Simulation summary

compound & system & method & remark & result \\
\hline
Be at the Cu/TiN coincidence phase boundary with (111) planes facing each other and N-terminated TiN & one solute atom per 0.66 nm², matched at 4:3 surface cells, rotated by 30°, TiN strained by -2.4% and -2.4% & PBEsol & not checked against measurements; an idealized interface, with no sites tried inside the TiN & minimum segregation energy over all sites, relative to a substitutional site in bulk Cu (negative if bound) -0.98 eV \\
Cu (fcc) sigma-9 (114)[1-10] symmetric tilt boundary containing Zr & substituting for Cu on the boundary plane, one solute atom per 1.08 nm² & r²SCAN & this method missed its lab check & energy change on moving the solute from a substitutional site in bulk Cu to the segregation site -0.04 eV \\